First-principles data

RPBE run on interstitial N at the Σ5(310)[001] STGB in CsCl-type NiAl, GB solute coverage = 1.29 atoms nm⁻² (remark: not checked against measurements) finished: E_seg at the most stable site vs. the same site type in bulk NiAl (negative if bound) = -1.25 eV